gaseous TiCl3(O2CH), name: trichloro(formato)titanium | ωB97X-D3(BJ) | center-to-ligand d_min(Ti–Cl) 2.162 angstrom | longest Ti–Cl distance from the central atom to a ligand 2.176 angstrom | center-to-ligand d_min(Ti–O) 2.007 angstrom | longest Ti–O distance from the central atom to a ligand 2.142 angstrom | θ_min(Cl–Ti–Cl) 103 deg | largest Cl–Ti–Cl bond angle 113 deg
gaseous TiCl3(NH2) | PBE0-D3(BJ) | shortest Ti-Cl bond length (center to ligand) 2.182 angstrom | maximum centre–ligand Ti–Cl bond distance 2.193 angstrom | r(Ti-N) between the central atom and the ligand 1.839 angstrom | IAO net atomic charge on the central titanium atom 1.26 e | net Bader charge on the Ti center 2.10 e
gaseous TiCl3(OtBu)⁻, doublet, anion of: (tert-butoxo)trichlorotitanium | ωB97X-D3(BJ) | center-to-ligand d_min(Ti–Cl) 2.308 angstrom | longest Ti–Cl distance from the central atom to a ligand 2.325 angstrom | Ti–O distance 1.817 angstrom | θ_min(Cl–Ti–Cl) 107 deg | largest Cl–Ti–Cl bond angle 110 deg | θ_min(Cl–Ti–O) 104 deg
gaseous TiCl3(OAc)⁻, doublet, anion of: (acetato)trichlorotitanium | ωB97X-D3(BJ) | center-to-ligand d_min(Ti–Cl) 2.296 angstrom | longest Ti–Cl distance from the central atom to a ligand 2.309 angstrom | center-to-ligand d_min(Ti–O) 2.064 angstrom | longest Ti–O distance from the central atom to a ligand 2.234 angstrom | θ_min(Cl–Ti–Cl) 105 deg | largest Cl–Ti–Cl bond angle 111 deg
gaseous TiCl3(NEt2) | PBE0-D3(BJ) | shortest Ti-Cl bond length (center to ligand) 2.190 angstrom | maximum centre–ligand Ti–Cl bond distance 2.209 angstrom | r(Ti-N) between the central atom and the ligand 1.820 angstrom | IAO net atomic charge on the central titanium atom 1.22 e | net Bader charge on the Ti center 2.07 e
gaseous TiCl3(Me-amd), Me-amd: N,N'-dimethylacetamidinato | PBE0-D3(BJ) | shortest Ti-Cl bond length (center to ligand) 2.191 angstrom | maximum centre–ligand Ti–Cl bond distance 2.236 angstrom | shortest Ti-N bond length (center to ligand) 2.014 angstrom | maximum centre–ligand Ti–N bond distance 2.070 angstrom | IAO net atomic charge on the central titanium atom 1.27 e | net Bader charge on the Ti center 2.14 e
gaseous TiCl4(OMe2), name: tetrachloro(dimethyl ether)titanium | ωB97X-D3(BJ) | center-to-ligand d_min(Ti–Cl) 2.190 angstrom | longest Ti–Cl distance from the central atom to a ligand 2.207 angstrom | Ti–O distance 2.300 angstrom | θ_min(Cl–Ti–Cl) 96 deg | largest Cl–Ti–Cl bond angle 120 deg | θ_min(Cl–Ti–O) 81 deg
gaseous TiCl3(NMe2), name: trichloro(dimethylamido)titanium | ωB97X-D3(BJ) | center-to-ligand d_min(Ti–Cl) 2.184 angstrom | longest Ti–Cl distance from the central atom to a ligand 2.202 angstrom | Ti–N distance 1.813 angstrom | θ_min(Cl–Ti–Cl) 110 deg | largest Cl–Ti–Cl bond angle 112 deg | chlorine–titanium–nitrogen angle 108 deg